Relaxed structures from a DFT study of B on Ga's site at the perfect screw dislocation in GaAs (F-43m)

They can include metastable forms and reference structures, such as a clean host or a free molecule. Learned potentials proposed many of the starting structures, and made any amorphous part.

The defect in the dipole's cell (As288BGa287, charge -1, net moment 1 μB), relaxed in r2SCAN:
576
Lattice="21.2493 -19.6576 2.0034 20.655 19.6576 -2.0062 0 0 16.0337" pbc="T T T"
Ga 30.108 10.218 -0.965
As 13.839 9.352 -0.756
Ga 13.838 6.898 -0.683
As 27.783 9.433 -0.744
As 25.469 6.177 -0.558
Ga 16.155 10.181 -0.602
Ga 23.126 10.258 -0.566
As 16.154 12.635 -0.569
Ga 25.432 13.552 -0.591
As 18.511 6.123 -0.507
Ga 20.823 6.963 -0.487
As 20.811 9.419 -0.531
As 23.115 12.715 -0.507
Ga 18.462 13.476 -0.476
Ga 18.543 3.67 -0.361
As 18.438 15.929 -0.33
Ga 20.736 16.783 -0.296
Ga 40.714 0.398 0.025
As 20.653 19.232 -0.029
Ga 5.785 0.481 0.113
As 25.698 -3.657 0.377
Ga 14.124 -2.958 0.382
As 5.685 2.922 0.385
Ga 35.974 3.604 0.449
Ga 28.007 -2.801 0.453
As 33.684 2.721 0.632
Ga 8.001 3.698 0.618
As 11.854 -3.887 0.694
As 8.007 6.165 0.729
As 30.407 -6.936 0.819
Ga 11.811 -6.305 0.776
Ga 30.054 0.402 0.865
Ga 31.282 6.929 0.914
As 10.335 9.407 0.973
As 31.289 9.392 0.99
As 9.46 -6.98 1.123
Ga 10.328 6.946 1.057
Ga 32.719 -6.145 1.193
As 28.953 6.185 1.244
Ga 12.666 10.179 1.207
As 32.708 -3.675 1.265
As 12.727 2.785 1.328
Ga 28.976 3.74 1.302
Ga 26.62 10.268 1.293
As 15.017 6.093 1.369
As 17.325 9.378 1.421
As 24.297 9.45 1.422
As 26.618 12.732 1.364
Ga 14.985 13.447 1.426
Ga 7.041 -2.771 1.529
Ga 15.031 3.635 1.518
As 21.992 6.153 1.526
Ga 17.333 6.923 1.473
Ga 24.305 6.993 1.452
Ga 19.638 10.216 1.474
As 19.627 12.67 1.523
Ga 21.936 13.512 1.522
As 4.74 -3.644 1.585
Ga 35.029 -2.929 1.588
As 26.653 2.913 1.584
As 10.713 -0.57 1.66
As 19.712 2.849 1.681
Ga 22.016 3.697 1.667
As 21.9 15.965 1.68
Ga 12.947 0.369 1.917
Ga 26.634 0.459 1.916
As 17.51 -0.454 2.022
As 34.926 -0.487 1.963
As 24.37 -0.392 2.01
Ga 2.276 0.436 2.006
Ga 19.806 0.401 1.968
Ga 37.231 0.369 2.03
As 6.956 -0.334 2.096
As 20 -16.809 2.297
Ga 22.302 -15.956 2.31
As 22.208 -3.687 2.287
Ga 17.573 -2.906 2.273
Ga 24.514 -2.831 2.322
As 22.28 -13.5 2.446
As 19.926 -6.987 2.441
Ga 22.237 -6.14 2.443
As 15.271 -3.756 2.404
As 37.171 2.813 2.401
Ga 4.53 3.731 2.407
Ga 17.619 -12.747 2.499
Ga 24.591 -12.66 2.516
As 17.618 -10.288 2.546
As 24.591 -10.202 2.543
Ga 19.932 -9.444 2.493
Ga 15.278 -6.212 2.54
As 15.306 -13.59 2.602
As 26.909 -6.901 2.593
As 29.248 -3.631 2.571
Ga 10.613 -2.917 2.613
Ga 26.904 -9.355 2.673
As 9.174 3.013 2.72
Ga 32.435 3.546 2.743
Ga 12.961 -9.491 2.764
As 12.968 -7.038 2.776
Ga 29.239 -6.095 2.765
As 32.44 6.036 2.846
Ga 30.112 10.238 3.042
Ga 9.075 0.608 3.067
B 29.961 0.633 3.147
As 11.522 6.111 3.131
As 33.922 -7.03 3.192
Ga 8.29 -6.106 3.19
Ga 11.524 3.643 3.227
Ga 31.524 -2.854 3.265
As 30.094 2.734 3.266
Ga 13.842 6.918 3.332
Ga 27.786 6.994 3.273
As 13.834 9.377 3.259
As 27.785 9.452 3.27
As 8.315 -3.633 3.363
Ga 16.155 10.189 3.409
Ga 23.123 10.25 3.442
As 16.148 12.643 3.444
Ga 25.429 13.542 3.409
As 18.504 6.112 3.503
As 25.466 6.187 3.452
Ga 20.818 6.955 3.52
As 20.809 9.411 3.478
As 23.114 12.706 3.5
Ga 18.458 13.48 3.536
As 36.227 -3.761 3.566
Ga 3.544 -2.837 3.65
As 16.218 2.811 3.584
Ga 18.531 3.656 3.65
Ga 25.485 3.732 3.572
Ga 38.523 -2.91 3.696
As 23.182 2.887 3.692
As 18.43 15.934 3.686
Ga 20.728 16.787 3.719
As 28.089 -0.213 3.836
As 38.462 -0.46 3.965
As 3.384 -0.396 3.992
As 20.962 -0.425 4
Ga 16.27 0.372 3.966
Ga 23.239 0.439 3.977
Ga 33.809 0.393 4.038
Ga 40.748 0.399 4.013
As 20.639 19.236 4.002
As 13.94 -0.483 4.069
As 31.482 -0.445 4.107
Ga 5.652 0.438 4.077
As 23.477 -16.772 4.29
Ga 18.823 -16 4.337
As 18.738 -3.731 4.291
Ga 21.04 -2.875 4.259
Ga 18.758 -6.187 4.439
As 25.74 -3.588 4.38
Ga 14.08 -2.929 4.389
Ga 28.063 -2.697 4.429
As 5.707 2.908 4.395
As 18.801 -13.541 4.48
As 25.76 -13.472 4.526
Ga 21.113 -12.693 4.46
As 21.111 -10.234 4.498
Ga 23.427 -9.384 4.531
As 16.448 -7.034 4.529
As 23.43 -6.921 4.47
Ga 35.977 3.628 4.466
Ga 16.444 -9.493 4.567
Ga 25.751 -6.061 4.553
Ga 14.115 -12.804 4.651
Ga 28.074 -12.648 4.695
As 14.131 -10.34 4.717
As 28.077 -10.195 4.698
As 11.746 -3.666 4.679
As 33.667 2.798 4.668
Ga 7.995 3.836 4.678
As 30.41 -6.955 4.833
Ga 11.759 -6.153 4.775
As 7.986 6.258 4.753
Ga 30.404 -9.41 4.924
Ga 31.278 6.919 4.907
As 10.337 9.42 4.982
As 31.286 9.385 4.987
As 9.452 -6.953 5.138
Ga 10.333 6.963 5.063
Ga 32.752 -6.238 5.162
As 32.776 -3.808 5.207
As 28.967 6.121 5.22
Ga 12.661 10.204 5.23
Ga 28.966 3.646 5.324
Ga 26.608 10.279 5.299
As 12.722 2.736 5.368
As 15.013 6.076 5.378
As 17.324 9.374 5.428
As 24.293 9.447 5.432
As 26.603 12.733 5.376
Ga 14.976 13.457 5.439
Ga 7.061 -2.813 5.503
Ga 15.03 3.611 5.537
As 21.987 6.156 5.535
Ga 17.33 6.916 5.484
Ga 24.299 6.99 5.463
Ga 19.64 10.214 5.483
As 19.631 12.671 5.53
Ga 21.943 13.516 5.529
As 4.747 -3.66 5.586
Ga 35.061 -2.944 5.569
As 26.637 2.927 5.593
Ga 9.041 0.556 5.675
As 19.711 2.849 5.687
Ga 22.014 3.702 5.673
As 21.912 15.972 5.684
Ga 26.797 0.49 5.84
As 35.066 -0.501 5.913
Ga 19.784 0.399 5.949
As 17.501 -0.462 5.972
As 6.832 -0.39 6.027
As 24.473 -0.371 5.97
Ga 37.327 0.366 6.008
Ga 12.856 0.329 6.133
Ga 2.276 0.436 6.055
As 20.006 -16.81 6.303
Ga 22.306 -15.961 6.314
As 22.22 -3.677 6.295
Ga 17.563 -2.911 6.268
Ga 24.526 -2.813 6.327
As 15.264 -3.764 6.384
As 37.182 2.803 6.398
Ga 4.527 3.73 6.39
As 22.286 -13.504 6.453
Ga 17.623 -12.737 6.507
Ga 24.596 -12.659 6.525
Ga 19.935 -9.437 6.502
As 19.931 -6.98 6.452
Ga 15.276 -6.22 6.534
Ga 22.245 -6.133 6.45
As 15.309 -13.572 6.621
As 17.621 -10.279 6.559
As 24.59 -10.204 6.55
As 26.904 -6.916 6.597
As 29.23 -3.632 6.568
Ga 12.956 -9.494 6.735
Ga 26.908 -9.375 6.673
As 12.959 -7.036 6.721
As 9.17 2.872 6.653
Ga 29.224 -6.092 6.763
Ga 10.611 -3.017 6.827
As 31.588 -0.524 6.824
Ga 32.42 3.647 6.807
As 32.455 6.11 6.862
Ga 30.109 10.222 7.047
Ga 31.56 -2.949 7.108
As 10.7 -0.59 7.084
As 11.506 6.108 7.134
As 33.905 -6.999 7.229
Ga 8.27 -6.113 7.211
Ga 11.48 3.645 7.202
Ga 27.784 6.99 7.242
As 30.105 2.893 7.339
Ga 13.836 6.905 7.334
As 13.835 9.362 7.259
As 27.781 9.444 7.257
As 8.273 -3.654 7.403
Ga 16.152 10.186 7.415
As 16.146 12.641 7.449
Ga 25.434 13.55 7.427
As 18.514 6.123 7.514
As 25.469 6.177 7.456
Ga 20.826 6.962 7.534
As 20.813 9.418 7.49
Ga 23.128 10.257 7.453
As 23.116 12.714 7.512
Ga 18.457 13.478 7.541
As 36.207 -3.751 7.587
As 16.245 2.817 7.603
Ga 25.485 3.724 7.609
Ga 38.506 -2.908 7.711
Ga 3.56 -2.83 7.653
As 23.179 2.887 7.697
Ga 18.546 3.67 7.66
As 18.431 15.931 7.688
Ga 20.73 16.783 7.721
Ga 33.746 0.324 7.858
Ga 23.254 0.437 7.934
As 38.423 -0.462 8.007
As 3.484 -0.386 8.01
As 20.952 -0.418 7.986
As 27.771 -0.387 7.957
Ga 16.435 0.38 7.975
Ga 40.708 0.396 8.038
As 20.643 19.232 7.987
As 14.192 -0.505 8.059
Ga 5.787 0.482 8.132
As 23.471 -16.77 8.304
Ga 18.826 -15.998 8.343
As 18.73 -3.719 8.295
Ga 21.035 -2.867 8.261
Ga 29.973 0.578 8.276
Ga 18.755 -6.176 8.446
As 25.7 -3.653 8.39
Ga 14.125 -2.957 8.399
As 5.686 2.923 8.403
As 18.801 -13.543 8.484
As 25.762 -13.471 8.538
Ga 21.111 -12.7 8.464
As 21.105 -10.244 8.505
Ga 23.418 -9.401 8.54
As 16.442 -7.015 8.538
As 23.411 -6.947 8.479
Ga 28.015 -2.808 8.476
Ga 35.963 3.599 8.459
Ga 16.445 -9.474 8.577
Ga 25.725 -6.105 8.563
As 33.656 2.731 8.638
Ga 8.002 3.7 8.636
Ga 14.126 -12.751 8.664
Ga 28.069 -12.626 8.738
As 14.124 -10.286 8.725
As 28.074 -10.177 8.723
As 11.856 -3.886 8.71
As 8.007 6.167 8.747
As 30.401 -6.938 8.837
Ga 11.812 -6.303 8.791
Ga 30.407 -9.399 8.935
Ga 31.289 6.952 8.936
As 10.332 9.412 8.991
As 31.293 9.411 9.006
As 9.461 -6.978 9.137
Ga 10.327 6.951 9.074
Ga 32.71 -6.134 9.18
As 32.701 -3.662 9.233
As 28.942 6.255 9.242
Ga 12.66 10.2 9.218
As 12.728 2.786 9.346
Ga 28.952 3.836 9.331
Ga 26.625 10.261 9.311
As 15.016 6.098 9.385
As 17.322 9.382 9.438
As 24.301 9.448 9.441
As 26.621 12.727 9.381
Ga 14.971 13.464 9.438
Ga 7.042 -2.771 9.546
Ga 15.031 3.639 9.535
As 21.998 6.151 9.546
Ga 17.333 6.926 9.491
Ga 24.312 6.992 9.473
Ga 19.637 10.218 9.492
As 19.623 12.673 9.54
Ga 21.933 13.513 9.539
As 4.741 -3.646 9.604
Ga 35.022 -2.914 9.583
As 26.665 2.906 9.601
As 10.714 -0.569 9.678
As 19.72 2.849 9.702
Ga 22.025 3.694 9.691
As 21.895 15.966 9.697
As 34.865 -0.479 9.92
Ga 12.949 0.37 9.936
Ga 26.61 0.437 9.923
As 17.521 -0.451 10.043
As 24.344 -0.398 10.002
Ga 2.269 0.434 10.023
Ga 19.822 0.402 9.991
Ga 37.188 0.366 10.018
As 6.957 -0.335 10.114
As 19.997 -16.811 10.315
Ga 22.3 -15.958 10.328
As 22.202 -3.692 10.3
Ga 17.578 -2.904 10.29
Ga 24.507 -2.838 10.337
As 15.275 -3.752 10.42
As 37.151 2.807 10.415
Ga 4.528 3.73 10.424
As 22.278 -13.503 10.463
Ga 17.618 -12.75 10.513
Ga 24.589 -12.663 10.533
Ga 19.93 -9.447 10.509
As 19.923 -6.99 10.457
Ga 22.233 -6.144 10.458
As 15.303 -13.59 10.616
As 17.617 -10.289 10.562
As 24.589 -10.205 10.56
As 26.907 -6.905 10.611
Ga 15.282 -6.206 10.557
As 29.262 -3.627 10.593
Ga 10.614 -2.917 10.63
Ga 26.902 -9.358 10.689
As 9.174 3.014 10.737
Ga 12.967 -9.48 10.782
As 12.972 -7.029 10.792
Ga 29.235 -6.086 10.782
Ga 30.074 0.597 10.826
Ga 32.468 3.627 10.785
As 32.475 6.096 10.866
Ga 9.075 0.608 11.084
As 11.521 6.114 11.147
Ga 30.116 10.24 11.065
As 33.905 -7.004 11.204
Ga 8.292 -6.108 11.207
Ga 11.523 3.646 11.243
Ga 31.57 -2.854 11.261
As 30.127 2.993 11.275
Ga 13.839 6.927 11.346
Ga 27.792 6.994 11.312
As 13.828 9.389 11.272
As 27.789 9.453 11.296
As 8.317 -3.635 11.38
Ga 16.149 10.198 11.423
Ga 25.431 13.537 11.427
As 18.506 6.113 11.518
As 25.475 6.181 11.473
Ga 20.821 6.955 11.537
As 20.81 9.411 11.494
Ga 23.125 10.25 11.46
As 16.138 12.653 11.457
As 23.114 12.706 11.516
As 36.205 -3.743 11.579
As 16.22 2.812 11.6
Ga 25.508 3.724 11.598
Ga 18.45 13.487 11.551
Ga 38.505 -2.903 11.709
Ga 3.542 -2.839 11.667
As 23.2 2.884 11.716
Ga 18.534 3.656 11.667
As 18.418 15.941 11.7
Ga 20.719 16.789 11.734
As 27.943 -0.32 11.88
As 38.426 -0.454 11.97
As 3.381 -0.398 12.009
As 20.987 -0.422 12.026
Ga 16.276 0.373 11.984
Ga 23.275 0.435 12.008
Ga 40.721 0.397 12.023
As 20.626 19.238 12.012
As 13.945 -0.482 12.086
Ga 33.804 0.326 12.077
Ga 5.649 0.437 12.093
As 31.587 -0.608 12.229
As 23.474 -16.774 12.307
As 18.744 -3.726 12.309
Ga 21.046 -2.872 12.278
Ga 18.807 -16.006 12.352
As 25.707 -3.633 12.397
Ga 14.083 -2.927 12.406
Ga 28.018 -2.754 12.446
As 5.706 2.907 12.412
As 18.793 -13.548 12.496
As 25.758 -13.473 12.544
Ga 21.105 -12.701 12.476
As 21.102 -10.243 12.515
Ga 23.417 -9.398 12.548
As 16.455 -7.024 12.546
As 23.413 -6.941 12.486
Ga 18.763 -6.181 12.456
Ga 35.95 3.61 12.489
Ga 16.455 -9.48 12.584
Ga 25.729 -6.091 12.571
Ga 14.14 -12.769 12.669
Ga 28.072 -12.648 12.712
As 14.145 -10.315 12.735
As 28.076 -10.195 12.716
As 11.748 -3.664 12.697
As 33.651 2.755 12.687
Ga 7.994 3.835 12.695
Ga 11.762 -6.151 12.794
As 7.985 6.258 12.77
Ga 30.4 -9.403 12.942
As 30.411 -6.949 12.853
Ga 31.288 6.922 12.942
As 10.337 9.421 12.999
As 31.29 9.388 13.01
Ga 10.332 6.964 13.08
As 9.454 -6.951 13.157
Ga 32.755 -6.234 13.205
As 32.768 -3.817 13.255
As 28.976 6.125 13.269
Ga 12.662 10.201 13.256
Ga 26.612 10.272 13.326
As 12.72 2.736 13.383
Ga 29.004 3.644 13.43
As 15.011 6.078 13.39
As 17.322 9.377 13.44
As 24.294 9.445 13.45
As 26.604 12.728 13.397
Ga 7.06 -2.815 13.519
Ga 17.328 6.918 13.497
Ga 24.303 6.989 13.481
Ga 19.638 10.216 13.496
As 19.629 12.674 13.542
Ga 14.976 13.457 13.463
Ga 21.941 13.517 13.543
As 4.747 -3.664 13.602
Ga 35.045 -2.939 13.602
As 26.665 2.92 13.623
Ga 15.029 3.612 13.551
As 21.99 6.153 13.552
Ga 9.039 0.555 13.691
As 19.715 2.849 13.704
Ga 22.02 3.699 13.69
As 21.91 15.973 13.696
Ga 26.837 0.485 13.907
As 17.511 -0.461 13.99
As 35.067 -0.5 13.979
As 6.83 -0.392 14.043
As 24.505 -0.376 14.026
Ga 19.797 0.399 13.97
Ga 37.318 0.36 14.041
Ga 12.854 0.329 14.149
Ga 2.268 0.435 14.068
As 19.996 -16.812 14.318
Ga 22.299 -15.964 14.33
As 22.219 -3.679 14.315
Ga 17.567 -2.909 14.286
Ga 24.527 -2.822 14.349
As 15.267 -3.762 14.402
As 37.178 2.801 14.417
Ga 4.525 3.729 14.406
As 22.282 -13.507 14.469
Ga 17.618 -12.744 14.526
Ga 24.593 -12.662 14.542
Ga 19.933 -9.441 14.521
As 19.929 -6.983 14.471
Ga 22.242 -6.136 14.469
As 15.306 -13.583 14.638
As 17.62 -10.284 14.576
As 24.589 -10.206 14.568
As 26.906 -6.918 14.613
Ga 15.278 -6.217 14.552
As 29.241 -3.618 14.59
Ga 26.908 -9.376 14.691
As 12.961 -7.033 14.74
As 9.169 2.87 14.669
Ga 12.961 -9.49 14.756
Ga 29.225 -6.075 14.779
Ga 10.611 -3.018 14.844
Ga 32.393 3.597 14.843
As 32.456 6.075 14.885
As 10.697 -0.591 15.099
As 11.506 6.106 15.149
Ga 8.27 -6.114 15.23
Ga 31.582 -2.919 15.181
As 31.608 -0.503 15.249
Ga 11.479 3.644 15.218
As 33.908 -7.006 15.266
Ga 27.793 6.975 15.287
As 8.273 -3.655 15.42
As 30.134 2.718 15.408
As 36.205 -3.751 15.613
As 16.243 2.816 15.616
Ga 25.485 3.724 15.621
Ga 38.503 -2.907 15.735
Ga 3.559 -2.83 15.667
As 23.181 2.883 15.715
As 38.432 -0.46 16.034
As 3.481 -0.385 16.021
As 20.961 -0.418 16.013
Ga 33.78 0.291 15.986
Ga 16.432 0.38 15.987
Ga 23.269 0.433 15.969
As 14.19 -0.506 16.074
As 27.868 -0.371 16.061
As 23.468 -16.77 16.319
As 18.73 -3.72 16.315
Ga 21.036 -2.868 16.281
Ga 18.819 -15.999 16.36
As 18.8 -13.544 16.504
Ga 21.11 -12.701 16.482
As 21.105 -10.245 16.523
As 23.41 -6.948 16.497
Ga 18.754 -6.177 16.464
As 25.761 -13.471 16.555
Ga 16.443 -9.478 16.594
Ga 23.417 -9.402 16.557
As 16.442 -7.019 16.556
Ga 25.724 -6.108 16.576
Ga 14.12 -12.765 16.681
As 14.122 -10.296 16.744
As 28.075 -10.177 16.741
Ga 28.069 -12.626 16.756
Ga 30.408 -9.398 16.952
